DFT results

compound, symmetry, case, method, remark, result
monoclinic K2H2Te, No. 15, -, LDA, -, computed E_g 3.26 eV
trigonal hafnium tantalum niobium carbide HfTaNb2C2, No. 156, -, PET-OMAD-S (machine-learned potential), -, min. optical phonon freq. at Γ (imag. as negative) 47.97 cm-1
TaAu2, P21/m, -, PBEsol, -, computed E_g 0.00 eV
Ba2Sb2O7, C2/m, -, HSE06, -, computed direct band gap 4.376 eV
Ruddlesden-Popper Ba2ZrO4, No. 139, under 3 GPa, PBEsol, -, computed E_g 3.00 eV
trigonal cesium sodium rhodium chloride Cs2NaRhCl6, No. 164, -, r2SCAN, -, formation enthalpy -1.74 eV/atom
La2Cu, R-3m, -, r2SCAN, -, calculated density 6.459 g cm⁻³; average nearest-neighbor distance 2.981 angstrom; unit-cell parameter a 4.523 angstrom; c 14.86 angstrom; average distance from the Cu site to its 6 nearest neighbors 2.981 angstrom
tetragonal yttrium gold phosphide YAu3P, No. 99, -, PBEsol, -, DOS within ~0.2 eV of E_F 0.348 states/eV per atom; shear modulus (VRH average) 24.93 GPa; Hill-averaged Young's modulus 70.26 GPa; elastic stiffness c11 170.8 GPa; elastic stiffness c12 101.5 GPa; elastic stiffness c13 118.0 GPa
cubic intermetallic ZrTa2, No. 227, -, LDA, -, computed E_g 0.00 eV
trigonal magnesium mercury zinc telluride Mg4HgZnTe6, No. 156, -, PBEsol, doubtful, average high-frequency dielectric constant 7.395; static refractive index n(0) averaged over directions 2.719
Hf2VW, Fm-3m, -, HSE06, -, formation enthalpy 0.01 eV/atom
Ga4Al2P3As3, P-4m2, -, r2SCAN, -, ε(0) 11.5